Task: estimate the r2SCAN+rVV10 result for KInPaCl₆ (P3̄1c).
Answer: electron eff. mass (ab plane) 26 mₑ and electron effective mass me* along the c direction 21 mₑ

Q: What does r2SCAN+rVV10 give for rubidium triiodide (Pnma)?
A: The electron mass parallel to the a-axis is 1.2 mₑ, the electron effective mass me* along the c direction is 1.6 mₑ and the electron effective mass along [010] is 4.4 mₑ.

Task: estimate the r²SCAN result for Na₅CuO₂S (P4/mmm).
Answer: electron eff. mass (ab plane) 0.77 mₑ and electron effective mass me* along the c direction 0.51 mₑ

Task: estimate the r2SCAN+rVV10 result for SrCeAgSe₂S (Cmcm).
Answer: electron effective mass along [010] 1.2 mₑ, electron mass parallel to the a-axis 2.0 mₑ and electron effective mass me* along the c direction 2.9 mₑ

Task: estimate the r2SCAN+rVV10 result for C₄H₄ON₂S (P1̄).
Answer: electron effective mass at 4° from the normal to the ac plane 1.2 mₑ, electron effective mass along a direction 13° from [001] 3.2 mₑ and electron effective mass at 15° from the normal to the bc plane 9.0 mₑ

Q: What does r²SCAN give for SrBeGeO₄ (I4̄)?
A: The electron eff. mass (ab plane) is 0.48 mₑ and the electron effective mass me* along the c direction is 0.44 mₑ.

Task: estimate the r2SCAN+U result for TaV2MoO6 (R3).
Answer: electron eff. mass (ab plane) 4.6 mₑ and electron effective mass me* along the c direction 2.2 mₑ

Q: What does r²SCAN give for Hf3O3N2 (Cmc21)?
A: The electron mass parallel to the a-axis is 0.80 mₑ, the electron effective mass along [010] is 2.5 mₑ and the electron effective mass me* along the c direction is 4.0 mₑ.

Q: What does r2SCAN+U+rVV10 give for Rb₂V₃Cl₈ (C2/m)?
A: The electron effective mass along [010] is 1.7 mₑ, the electron effective mass in a direction tilted 2 degrees from the perpendicular to the ab plane is 14 mₑ and the electron m* at 2° relative to the a axis is 21 mₑ.

Q: What does r²SCAN give for Cs₂Li₂PuO₄ (C2/m)?
A: The electron effective mass along [010] is 30 mₑ and the electron effective mass at 10° from the normal to the bc plane is 34 mₑ.

Q: What does r2SCAN+rVV10 give for Cs2SnSb2 (Ibam)?
A: The electron effective mass me* along the c direction is 0.45 mₑ, the electron mass parallel to the a-axis is 5.4 mₑ and the electron effective mass along [010] is 10 mₑ.

Q: What does r²SCAN give for Bi₂GeO₅ (Pnma)?
A: The electron effective mass along [010] is 0.40 mₑ, the electron mass parallel to the a-axis is 0.84 mₑ and the electron effective mass me* along the c direction is 1.5 mₑ.

Q: What does r2SCAN+rVV10 give for Ba₂AgO₂Cl (R3̄m)?
A: The electron eff. mass (ab plane) is 0.87 mₑ and the electron effective mass me* along the c direction is 8.0 mₑ.

Task: estimate the r2SCAN+U result for Ti2(SO4)3 (P-1).
Answer: electron mass 9° off the [11̄1̄] direction 7.4 mₑ, electron mass 5° off the [011̄] direction 13 mₑ and electron m* at 3° relative to the a axis 37 mₑ

Q: What does r²SCAN give for SrPd2P3 (P21/c)?
A: The electron effective mass along [010] is 0.41 mₑ, the electron mass 7° off the [101̄] direction is 0.69 mₑ and the electron mass 24° off the [101] direction is 0.83 mₑ.

Q: What does r2SCAN+rVV10 give for C₁₂H₁₆Br₂MnN₈ (C2/c)?
A: The electron mass 7° off the [101] direction is 2.4 mₑ, the electron effective mass along [010] is 6.8 mₑ and the electron mass 6° off the [101̄] direction is 19 mₑ.

Task: estimate the r2SCAN+rVV10 result for C8H6FKO3 (P21/c).
Answer: electron effective mass along [010] 2.2 mₑ and electron effective mass me* along the c direction 2.3 mₑ

Task: estimate the r²SCAN result for La₆ZnGe₂S₁₄ (P3).
Answer: electron eff. mass (ab plane) 1.4 mₑ and electron effective mass me* along the c direction 0.72 mₑ

Task: estimate the r2SCAN+rVV10 result for SrCaMgSbAs (Cmc2₁).
Answer: electron mass parallel to the a-axis 0.17 mₑ, electron effective mass me* along the c direction 0.87 mₑ and electron effective mass along [010] 0.89 mₑ

Q: What does r2SCAN+rVV10 give for Nb(AsF6)F4 (P-1)?
A: The electron mass parallel to the a-axis is 3.7 mₑ.

Task: estimate the r2SCAN+U result for CrMoO₄ (Cmmm).
Answer: electron mass parallel to the a-axis 0.35 mₑ and electron effective mass me* along the c direction 0.48 mₑ

Task: estimate the r²SCAN result for barium azide (P2₁/m).
Answer: electron mass parallel to the a-axis 0.80 mₑ, electron effective mass along [010] 1.2 mₑ and conduction-band effective mass normal to the (001) plane 15 mₑ

Task: estimate the r2SCAN+rVV10 result for SrSnTe2 (R-3m).
Answer: electron eff. mass (ab plane) 0.20 mₑ and electron effective mass me* along the c direction 1.5 mₑ

Q: What does r2SCAN+rVV10 give for Li4Pm3TmTe8 (R-3m)?
A: The electron eff. mass (ab plane) is 0.42 mₑ and the electron effective mass me* along the c direction is 0.55 mₑ.

Q: What does r2SCAN+U give for Rb₂UCl₅F (Cm)?
A: The electron m* at 19° relative to the a axis is 18 mₑ, the electron effective mass along [010] is 22 mₑ and the electron effective mass in a direction tilted 19 degrees from the perpendicular to the ab plane is 30 mₑ.

Q: What does r2SCAN+U give for Ac2MgCrO6 (P21/c)?
A: The electron effective mass in a direction tilted 26 degrees from the perpendicular to the ab plane is 4.3 mₑ, the electron mass 9° off the [101̄] direction is 6.6 mₑ and the electron effective mass along [010] is 21 mₑ.

Q: What does r2SCAN+rVV10 give for CsNpBr₆ (R3̄m)?
A: The electron eff. mass (ab plane) is 4.0 mₑ and the electron effective mass me* along the c direction is 2.9 mₑ.

Q: What does r2SCAN+rVV10 give for Cs₂CuMnS₄ (Fddd)?
A: The electron effective mass along [010] is 0.66 mₑ, the electron mass parallel to the a-axis is 2.0 mₑ and the electron effective mass me* along the c direction is 3.0 mₑ.

Task: estimate the r2SCAN+rVV10 result for sodium stannate trihydrate (R3̄).
Answer: electron eff. mass (ab plane) 0.44 mₑ and electron effective mass me* along the c direction 0.49 mₑ

Q: What does r2SCAN+rVV10 give for LaGdO₂I₂ (P4mm)?
A: The electron effective mass me* along the c direction is 34 mₑ.

Task: estimate the r²SCAN result for YCu₃S₃ (R3̄).
Answer: electron eff. mass (ab plane) 0.86 mₑ and electron effective mass me* along the c direction 0.80 mₑ

Task: estimate the r2SCAN+U+rVV10 result for NiSbO₂Cl (P2₁/m).
Answer: electron m* at 22° relative to the a axis 4.5 mₑ, electron mass 12° off the [101̄] direction 10 mₑ and electron effective mass along [010] 22 mₑ